Computed values

| Formula | Case | Method | Remark | Internuclear distance of the scissile Si–O bond to the leaving group [Å] | Absolute value of the imaginary frequency [1/cm] |
|---|---|---|---|---|---|
| the second transition state in the aqueous cleavage of the Si-O bond of Si(NHSiH3)(OSiH3)(OH)-OSiH3 (a cluster model of silicon oxynitride) by OH⁻ | 3 further explicit waters, etchant at 1 mol/L, associative path; at this point: Si-O breaks | B3LYP-D4/C-PCM | - | 2.347 | 140 |
| third transition state in the aqueous cleavage of the Si-O bond of Si(OH)3-OSn(OH)3 (a cluster model of a silicate of Sn) by acid hydrolysis with H3O⁺ | 3 further explicit waters, etchant at 1 mol/L, associative path; at this point: Si-O breaks | B3LYP-D4/C-PCM | - | 2.235 | 136 |
| third transition state in the aqueous cleavage of the Si-O bond of Si(OH)3-OAl(OH)3⁻ (a cluster model of a silicate of Al) by HF2⁻ | 3 further explicit waters, etchant at 1 mol/L, associative path; at this point: Si-O breaks | B3LYP-D4/C-PCM | continuum solvation is poor at so high a charge | 2.255 | 144 |
| fourth transition state in the aqueous cleavage of the Si-O bond of SiF3-OSi(OH)3 (a cluster model of SiO2) by water (helped by H2SO4) | 3 further explicit waters, etchant at 1 mol/L, its parts already together, associative path; at this point: Si-O breaks | B3LYP-D4/C-PCM | the vibrations don't confirm a saddle | 2.758 | 30 |